First-principles data

r2SCAN+rVV10 run on Li2TlAsBr6 (R-3) finished: calculated band gap = 2.53 eV
r2SCAN+rVV10 run on Tl2AgCuCl6 (I4/mmm) finished: nearest neighbours (Cu–Cl) = 2.30 Å, nearest neighbours (Ag–Cl) = 2.45 Å, nearest neighbours (Tl–Cl) = 3.45 Å
r2SCAN+rVV10 run on Na3LiPa2Se6 (C2/m) finished: electron density of states mass = 12 m_e, effective density of conduction states at 300 K = 1.1e+21 per cm³, distance to the next conduction band of its spin = 0.00 eV, hole density of states mass = 31 m_e, effective density of valence states at 300 K = 4.3e+21 per cm³, distance to the next valence band of its spin = 1.84 eV
DFT (r2SCAN) run on alpha-In(IO3)3 finished: electron effective mass = 1.40 electron masses
r2SCAN+rVV10 run on Y6BiSb3Te2 (C2/m) finished: band centre from the Fermi level (filled shells, Sb 5s) = -9.89 eV, electrons per atom (filled shells, Sb 5p) = 3.9, band centre from the Fermi level (filled shells, Sb 5p) = -2.99 eV, electrons per atom (filled shells, Te 5s) = 1.6, band centre from the Fermi level (filled shells, Te 5s) = -12.64 eV, electrons per atom (filled shells, Te 5p) = 4.6
DFT (r2SCAN) run on AgTeO3 (P2_1/c) finished: bulk over shear modulus = 3.51, longitudinal sound speed = 3.77 km/s, transverse sound speed = 1.71 km/s, mean sound speed = 1.93 km/s, Debye temperature = 240 K, minimum lattice thermal conductivity = 0.70 W/(m K)
DFT (r2SCAN) run on CaAu5 (F-43m) finished: shear modulus = 29.2 GPa, Young's modulus = 80.8 GPa, Poisson ratio = 0.38, density = 14.4 g/cm³, hydrostatic bulk modulus = 114 GPa, universal anisotropy index = 0.37
r2SCAN+rVV10 run on Na2CaNpBr8 (P2/m) finished: energy above hull = 44 meV/atom, cohesive energy = 3.58 eV/atom, density = 4.15 g/cm³, formation energy with spin-orbit coupling = -1.819 eV/atom